Q: What does r²SCAN ΔSCF on r²SCAN+rVV10 geometries give for a C atom (in C12H14O3Y; bonded to H, O, 2 C and Y) of the adsorbed product of the step O-Y(MeCp)2* + O3 → O-Y(MeCp)(MeCpO3)* (earlier: Y(MeCp)3 binds at O-H and loses MeCp as MeCpH) on α-cristobalite SiO2(101) with 4.9 single silanols per nm² (coverage 0.61 per nm²) (remark: its lab check passed, but had no case like this; the product may have lower forms)?
A: The EB(C 1s) (adsorbate-free surface E_vac = 0, calibrated to one experimental line) is 291.59 eV.